compound, case, method, remark, result
bare (111) face of copper, "reaction [C4H10Si]H* + Ru(EtCp)2 → [C4H10Si]Ru(EtCp)* + EtCpH (Ru(EtCp)2 = bis(ethylcyclopentadienyl)ruthenium) at a full inhibitor layer of butylsilane (bound by SiH3(nBu) → SiC4H11* + ½ H2; 6.1 per nm²), 1.48 nm² cell", r²SCAN+rVV10, "not checked against measurements; from a constrained structure, not a true saddle", ETS − E(separated reactants) 9.78 eV; activation energy from the adsorbed state 10.24 eV
"hydroxylated monoclinic HfO2(-111), with 2.3 terminal OH and 2.3 bridging OH per nm²", "reaction O-H* + HfCp(NMe2)3 → O-Hf(NMe2)3* + CpH (HfCp(NMe2)3 = (cyclopentadienyl)tris(dimethylamido)hafnium), 1.31 nm² cell", HSE06-D3(BJ)//r²SCAN+rVV10, r2SCAN+rVV10 missed its lab check on barriers; a lower path may exist, activation energy from the adsorbed state 1.05 eV; ETS − E(separated reactants) -0.60 eV
amorphous SiO2 surface with 4.1 F atoms per nm², "bis(cyclopentadienyl)ruthenium adsorbed, 1.45 nm² cell", transition-state theory on rev-vdW-DF2//r²SCAN+rVV10, not checked against measurements; one patch of a glass that a learned potential made; the slab has a lower form, Arrhenius parameter Ea of molecular desorption at 250 °C 0.42 eV; log10 of the rate constant for non-dissociative desorption in s⁻¹ at 150 °C 11.1; log10 of the rate constant for non-dissociative desorption in s⁻¹ at 250 °C 12.1; log10 of the rate constant for non-dissociative desorption in s⁻¹ at 350 °C 12.7; log10 of the rate constant for non-dissociative desorption in s⁻¹ at 450 °C 13.2
TiN(100) (clean surface), "reaction Ru(tmm)(CO)3 → Ru(tmm)(CO)2* + CO* (Ru(tmm)(CO)3 = tricarbonyl(trimethylenemethane)ruthenium) at a full inhibitor layer of acetone (bound by acetone → C3H5O* + ½ H2; 3.4 per nm²), 1.78 nm² cell", rev-vdW-DF2//r²SCAN+rVV10, "not checked against measurements; from a constrained structure, not a true saddle; its electronic state is in doubt", activation energy from the adsorbed state 1.50 eV